{"formula": "the gas-phase protolysis SiF2(CH3)(N(CH3)2) + HF → SiF3N(CH3)2 + CH4", "xc": "PW6B95-D3(BJ)//ωB97X-D3(BJ)", "enthalpy change from reactants to products at 298 K [kJ mol⁻¹]": -146.3}
{"formula": "4-layer MoS2 with AbA BcB CbC BcB stacking", "case": "atomic planes listed from the bottom, A/B/C for anions and a/b/c for cations", "xc": "optB86b-vdW", "remark": "not checked against measurements; this method probably binds layers somewhat too strongly", "binding energy per pair of adjacent layers [meV Å⁻²]": 25.30}
{"formula": "zincblende Si0.5Ge0.5", "sg": "F-43m", "case": "technetium-on-silicon substitution (TcSi), an ordered alloy, charge 0, spin 1/2, about D2d symmetry, nucleus: Si with 4 Ge at 2.40 to 2.41 Å, 3.93 Å from the atom with the most spin, mean of 8 alike", "xc": "DD-PBE0 on HSE06 geometries", "spin-up minus spin-down electron count in the atom's Voronoi cell [electrons]": 0.002}
{"formula": "a-GaZnO (Ga:Zn = 1:5)", "case": "O atom (of a hydroxyl; neighbours Ga at 1.90 Å (which has 4 O), Zn at 2.19 Å (4 O), Zn at 2.41 Å (4 O); H at 0.991 Å; 0.99 Å from the defect) at interstitial H (charge +1; as a hydroxyl; nearest metals Zn at 2.4 Å, Ga at 2.5 Å, Zn at 2.6 Å, Zn at 2.6 Å and Zn at 2.8 Å), broadening of 1 eV, energy axis shifted so the ZnO peak matches experiment", "xc": "r²SCAN with half a core hole", "remark": "not checked against measurements; a learned potential made the glass; includes a lasting rearrangement of the glass", "σ_peak (O K-edge absorption, 1st of 3 peaks) [Mb]": 1.17, "σ_abs at O K-edge peak 2 of 3 [Mb]": 1.13, "O K-edge XANES intensity at the top of peak 3 of 3 (as a cross section) [Mb]": 0.53}
{"formula": "bixbyite In2O3", "case": "tellurium-on-oxygen substitution (TeO), charge +1, spin 1/2, about C1 symmetry, nucleus: In with 6 O at 2.16 to 2.21 Å, 5.2 Å from the atom with the most spin", "xc": "r²SCAN on HSE06 geometries", "remark": "this charge is never the stable one; the isotropic part lacks core polarization", "A_iso(¹¹⁵In) [MHz]": 60.5, "¹¹⁵In anisotropic HF coupling A_aniso (A∥ = A_iso + 2A_aniso) [MHz]": 1.53}
{"formula": "wurtzite AlN", "sg": "P6_3mc", "case": "lithium-vacancy pair (LiAl–VN), charge +2, spin 1/2, about Cs symmetry, nucleus: N with 3 Al at 1.88 to 1.90 Å and 1 Li at 2.20 Å, with the most spin", "xc": "HSE06", "¹⁴N A-tensor eigenvalue of smallest magnitude [MHz]": -14.3, "intermediate-magnitude principal value of the ¹⁴N hyperfine tensor [MHz]": -14.3, "largest-magnitude principal value of the ¹⁴N hyperfine tensor [MHz]": 85.7, "core-polarization contribution to the ¹⁴N isotropic hyperfine coupling constant [MHz]": -32.9}
{"formula": "a-InZnO (In:Zn = 1:2)", "case": "O atom (bonded to 1 In and 3 Zn at 2.01 to 2.17 Å), sample 6, generated by quenching, no defect introduced", "xc": "r²SCAN", "remark": "such values missed their lab check; a learned potential made the glass", "¹⁷O NMR quadrupolar coupling parameter C_Q [MHz]": -1.05, "asymmetry parameter η of the electric field gradient tensor": 0.49}
{"formula": "the reaction Hf(NH2)CpCl2* + H* → Hf(NH2)CpCl* + HCl* on Hf/N-terminated HfN(100)", "xc": "r²SCAN+rVV10//rev-vdW-DF2", "remark": "the same calculation in rev-vdW-DF2 missed its lab check; freeing the products takes more than this barrier; only an estimate, as no saddle converged; a reactant or product has no intact minimum", "ΔE‡ from the separately adsorbed reactants [eV]": 2.46}
{"formula": "N dangling-bond site backed by two Si with H added, close to the Si3N4/polar-GaN interfaces", "case": "5.3 Å inside the a-Si3N4 layer, measured from interface 1 with the Ga-face (0001) of GaN", "xc": "HSE06", "remark": "one site in one model; a lower structure may be missing; not checked against measurements", "energy cost of removing the bound H as a free atom with E_F at mid-gap of GaN [eV]": 4.24, "E_b vs. free H atom (E_F = E_c of GaN, > 0 if bound) [eV]": 3.18}
{"formula": "a-InZnO (In:Zn = 1:3)", "case": "Zn atom (bonded to 4 O; 3.06 Å from the defect) at interstitial H (charge -1; as H on metal; nearest metals Zn at 1.6 Å, Zn at 1.7 Å, Zn at 2.8 Å, Zn at 3.1 Å and Zn at 3.2 Å)", "xc": "HSE06 on r²SCAN geometries", "remark": "such values missed their lab check; a learned potential made the glass; usually not the lowest form at this charge; includes a lasting rearrangement of the glass", "zinc-67 quadrupolar coupling C_Q [MHz]": 24.8}
{"formula": "diffusion of the pair of substitutional Cl and a vacancy on Ni sites along the Σ9 (221)[1-10] symmetric tilt grain boundary in CsCl-type NiAl", "xc": "r²SCAN", "remark": "not checked against measurements; the defect's lowest form includes an antisite, and might come apart", "segregation energy of the defect from the NiAl lattice interior (negative = trapped at the boundary) [eV]": -1.59}
{"formula": "amorphous InGaZnO4 with 6.9 OH/nm²", "case": "band of the Zn-O stretch of O bonded to Ga, In and Zn (mixed with the In-O stretch of O bonded to Ga, In and Zn; skeletal bend at Ga bonded to five O; one mode per cell) at the reacting site after the step O-H* + ZnEt2 → O-ZnEt* + C2H6, 1.2 nm² supercell", "xc": "GGA-PBEsol", "remark": "not checked against measurements; one small patch, and a learned potential made the glass; the product may have lower forms", "I_IR per cell (E ⊥ surface) [km/mol]": 77}
{"formula": "a shorted capacitor of polar (Pca21) Hf0.5Zr0.5O2 (001) between Cu(111) electrodes", "case": "8 cation planes thick, ordered alloy, fcc Cu strained to fit the film, abrupt single-domain model, polarization counted from cubic fluorite, polarized from bottom to top, with one O moved from the film's outermost layer into the electrode at the top interface, one per 79 Å², neutral cell, planes counted from the interface that the polarization points away from", "xc": "r²SCAN+rVV10", "remark": "not checked against measurements", "layer-resolved defect-induced band shift vs. E_F (cation layer 7) [eV]": -0.19, "layer-resolved defect-induced band shift vs. E_F (cation layer 8) [eV]": -0.11}
{"formula": "4-atom Cu nanocluster on NH2- and H-functionalized Si(100)-(2×1) (one of each per dimer, all NH2 along one edge of the row)", "case": "minimum-energy configuration found, non-reacted with the surface", "xc": "rev-vdW-DF2", "remark": "the same calculation in r2SCAN+rVV10 missed its lab check; an atom lies within the surface; may include a change of the surface itself; includes the cost of raising sunken adatoms to the surface; includes a change of depth between the clusters; rests on an intact structure that is metastable against reacting with the surface", "reaction energy for cluster(N) → cluster(N−1) + isolated adatom, all adsorbed [eV]": 0.67}
{"formula": "free-standing (101) slab of polar orthorhombic (Pca21) ZrO2 with 4 cation layers", "case": "c as the polar axis, uptake of 3 H2O per surface plus transfer of 1 H⁺ from the positive to the negative surface, cell area 37 Å²", "xc": "r²SCAN on r²SCAN+rVV10 geometries", "remark": "not checked against measurements; the bare film is only metastable", "total adsorption energy E_ads of H2O per cell, referenced to the clean film (negative = exothermic) [eV]": -8.769}
{"formula": "M-phase (P21/c) HfO2 (-111) film with 6 layers of metal ions and vacuum on both sides", "case": "2 Hf of the second cation layer replaced by La, with 1 O vacancy, per 44 Å² cell, no adsorbates", "xc": "r²SCAN+rVV10", "remark": "not checked against measurements; includes a move of the O vacancy to the surface", "solution energy (hexagonal La2O3 consumed, monoclinic HfO2 formed) [eV per La]": 0.756, "change in vacuum-level discontinuity on dopant incorporation (surface near the dopants minus remote surface) [eV]": 0.02}
{"formula": "α-cristobalite SiO2(101) with a single-silanol density of 4.9 nm⁻²", "case": "reaction O-SiH(NMe2)2* + tBuOH → O-SiH(NMe2)(OtBu)* + HNMe2 (co-reactant's ligand exchange; following O-H* + SiH(NMe2)3 → O-SiH(NMe2)2* + HNMe2; the grafted Si is bonded to one O of the surface), 1.63 nm² surface cell", "xc": "HSE06-D3(BJ)//r²SCAN+rVV10", "remark": "r2SCAN+rVV10 missed its lab check on barriers; a higher saddle may lie on the way", "forward barrier from the adsorbed state [eV]": 1.36, "transition state energy E_TS referenced to the non-interacting reactants [eV]": 0.48, "activation barrier for the reverse reaction, starting from the adsorbed products [eV]": 1.28, "overall ΔE‡ including the desorption step (greatest rise from any state to any that follows it) [eV]": 1.36}
{"formula": "SiTi", "sg": "Pnma", "case": "solute Re atoms, rich limits from the elemental reference phases or the onset of spontaneous vacancy formation, neglecting secondary compound phases", "xc": "RPBE on r²SCAN geometries", "remark": "not checked against measurements", "equilibrium interstitial diffusion activation energy Q in the Ti-rich limit, measured from its lowest-energy site [eV]": 5.06, "equilibrium interstitial diffusion activation energy Q in the Si-rich limit, measured from its lowest-energy site [eV]": 5.61}
{"formula": "aqueous cleavage of the Si-O bond of Si(OPO(OH)2)(OSiH3)2-OSiH3 (a cluster model of SiO2) by water (helped by H3PO4)", "case": "plus 3 explicit H2O, etchant conc. 1 M, proceeding associatively", "xc": "PBE0-D3(BJ)/SMD//B3LYP-D4", "remark": "this method missed its lab check", "Gibbs energy ΔG of the post-reactive complex relative to the reactants at infinite separation (25 °C) [kJ mol⁻¹]": -2.2}
{"formula": "cubic O3SrTi", "sg": "Pm-3m", "case": "iridium-on-strontium substitution (IrSr)", "xc": "r²SCAN with HSE06 band edges", "remark": "spin-orbit coupling matters here, and is left out; less sure for a partly filled d or f shell; an unsure finite-size correction; the host's gap is unsure", "(5+/3+) charge transition level above the VBM [eV]": 0.79, "(5+/3+) charge transition level below the CBM [eV]": 2.54}
{"formula": "AlRh", "sg": "Pm-3m", "case": "germanium-on-aluminum substitution (GeAl), rich limits from the elemental reference phases or the onset of spontaneous vacancy formation, neglecting secondary compound phases", "xc": "RPBE on r²SCAN geometries", "remark": "not checked against measurements", "dissolution energy of Ge from bulk Ge (Rh-rich) [eV]": -0.10, "dissolution energy of Ge from bulk Ge (Al-rich) [eV]": 1.48}
{"formula": "m-HfO2(-111) fluorinated to 18.3 F atoms/nm²", "case": "recoil ejection of HfF5 from the surface, 11.4 eV recoil along the outward surface normal applied to HfF5 as a unit, bridging ligands included, 3 Hf-O and 7 F-Hf surface bonds, Hf 1.78 Å beneath the topmost atom, 1.31 nm² supercell, T = 0 K, single MD trajectory, fragment taken as the kicked atoms with any ligands carried along, less any that detached", "xc": "r²SCAN molecular dynamics", "remark": "may be off, as the trajectory didn't conserve energy well", "elevation gain of the departing fragment at 20.04 fs [Å]": 0.53, "elevation gain of the departing fragment at 44.04 fs [Å]": 1.03, "elevation gain of the departing fragment at 74.04 fs [Å]": 1.53, "elevation gain of the departing fragment at 109.49 fs [Å]": 2.01, "elevation gain of the departing fragment at 157.51 fs [Å]": 2.62, "elevation gain of the departing fragment at 214.01 fs [Å]": 3.00}
{"formula": "atomic Si adsorbed on Si-terminated Mo3Si(110) precovered with 17.7 Si per nm²", "case": "1.35 nm² surface supercell", "xc": "RPBE//rev-vdW-DF2", "remark": "the same calculation in rev-vdW-DF2 missed its lab check on clean surfaces; the surface itself rearranges; the search may have missed a lower arrangement of the layer", "formation energy with SiH4(g) and H2(g) as reference states [eV]": 0.02, "shift in adsorption energy vs. the clean surface (positive if weaker) [eV]": 0.32}
{"formula": "aqueous cleavage of the Si-N bond of Si(OSi(OH)3)(OH)2-NHSiH3 (a cluster model of nitride with silica on it) by HF with HCl", "case": "extra explicit H2O: 3, etchant: 1 mol/L, preassociated, mechanism: associative", "xc": "PBE0-D3(BJ)/SMD//B3LYP-D4", "remark": "this method missed its lab check", "ΔG of the reactant complex vs. separated reactants (25 °C) [kJ mol⁻¹]": -6.4, "relative Gibbs energy of TS1 (Si-F bond forming and H transfer, 25 °C, separated reactants taken as zero) [kJ mol⁻¹]": 14.6, "Gibbs free energy change for forming the intermediate adduct from the separated reactants at 25 °C [kJ mol⁻¹]": -28.8, "Gibbs free energy of TS2 (Si–N bond cleavage) relative to the separated reactants at 25 °C [kJ mol⁻¹]": -4.5, "Gibbs energy ΔG of the post-reactive complex relative to the reactants at infinite separation (25 °C) [kJ mol⁻¹]": -73.6}
{"formula": "NbP", "sg": "I41md", "case": "NbAs-type structure, in shear on (001) along [110], other stresses relaxed", "xc": "GGA-PBEsol", "true (Cauchy) shear stress when sheared by 1.4% [GPa]": 1.59, "true (Cauchy) shear stress when sheared by 3.5% [GPa]": 3.98, "true (Cauchy) shear stress when sheared by 7% [GPa]": 7.90, "true (Cauchy) shear stress when sheared by 10.5% [GPa]": 11.4, "true (Cauchy) shear stress when sheared by 14% [GPa]": 14.3, "true (Cauchy) shear stress when sheared by 17.5% [GPa]": 16.2}
{"formula": "amorphous indium gallium zinc oxide with an atomic ratio of In:Ga:Zn = 2:1:3", "case": "In atom (neighbours O at 2.09, 2.12, 2.18, 2.19 and 2.31 Å; H at 2.06 Å; nearest metal Zn at 3.12 Å; 2.06 Å from the defect) at an O vacancy holding one H (charge 0; as H on metal; the missing O was bonded to 1 In and 2 Zn; nearest metals Zn at 1.9 Å, In at 2.2 Å, Zn at 2.2 Å, In at 2.8 Å and Zn at 3.1 Å)", "xc": "HSE06 on r²SCAN geometries", "remark": "a learned potential made the glass; it may ionize in a larger cell; this form is never the stable one in HSE06", "l = 0 component of the spin population in the atom's PAW augmentation sphere [electrons]": 0.003, "p-projected spin density integrated over the atomic PAW sphere [electrons]": 0.005, "d contribution to the atomic spin moment inside the PAW sphere [electrons]": 0.003}
{"formula": "hydroxylated h-La2O3(0001) with 10.0 OH nm⁻²", "case": "C atom (in C12H29N3Ta; bonded to 2 H, N and C; 2.4 Å above the adsorbate-free surface's top heavy atom; one of 3 alike) of the adsorbed product of the step O-H* + Ta(NtBu)(NEt2)3 → O-Ta(NtBu)(NEt2)2* + HNEt2, θ = 0.83 nm⁻²", "xc": "r²SCAN on r²SCAN+rVV10 geometries", "remark": "one of several forms of this termination; the surface is metastable, as it has a lower form; the product may have lower forms; a little less sure, as it converged slowly", "Bader charge on C in the core-hole state, including the charge of the hole [e]": -0.73, "ΔN_Bader of the adsorbate (core-hole state minus ground state, overestimates charge transfer)": 0.12}
{"formula": "initially bare rutile TiO2(110), after replacing 1.7 O per nm² by S", "case": "1.15 nm² cell", "xc": "r²SCAN+rVV10", "remark": "sensitive to the slab's thickness", "⟨q_Bader⟩, added S, CN_Ti = 3 [e]": -0.93, "mean S-Ti bond distance for added S coordinated to 3 Ti [Å]": 2.443}
{"formula": "amorphous Ga2O3", "case": "Ga atom (bonded to 4 O; 3.20 Å from the defect) at an O vacancy (charge +2; the missing O was bonded to 3 Ga; nearest metals Ga at 1.9 Å, Ga at 2.2 Å, Ga at 2.9 Å, Ga at 3.0 Å and Ga at 3.2 Å)", "xc": "HSE06 on r²SCAN geometries", "remark": "such values missed their lab check; a learned potential made the glass; includes a lasting rearrangement of the glass", "⁷¹Ga C_Q [MHz]": 21.2}
{"formula": "amorphous indium gallium zinc oxide with an atomic ratio of In:Ga:Zn = 3:2:1", "case": "O atom (bonded to 2 In and 1 Ga; 1.74 Å from the defect) at interstitial H (charge +1; as a hydroxyl; nearest metals Zn at 2.4 Å, Ga at 2.5 Å, Zn at 2.5 Å, In at 2.9 Å and In at 3.1 Å)", "xc": "r²SCAN", "remark": "such values missed their lab check; a learned potential made the glass; the sign means little, as η is near 1", "¹⁷O NMR quadrupolar coupling parameter C_Q [MHz]": 5.04, "asymmetry parameter η of the electric field gradient tensor": 0.93}
{"formula": "the gas-phase reaction Pt(CO)3(PF3) → Pt(CO)2(PF3) + CO", "xc": "a collision-limit estimate on ωB97M-V//PBE0-D3(BJ)", "remark": "not checked against measurements", "log10(k∞,max/s⁻¹) at 200 °C": 11.8, "log10(k∞,max/s⁻¹) at 300 °C": 13.0}
{"formula": "GeTe", "sg": "R3m", "case": "polar rhombohedral phase, uniaxial tensile stress along [2-1-13], lateral stresses relaxed", "xc": "r²SCAN", "remark": "on a coarse k-mesh that may miss the band edges", "bandgap at the r2SCAN peak stress [eV]": 0.49}